compound	space group	system	theory	result
Ca₃FeO₈Ru	No. 160	-	r2SCAN	total magnetic moment per atom 0.39 μB/atom
AuRbSe	No. 63	-1% (001) biaxial strain	PBEsol	static dielectric constant κ 9.1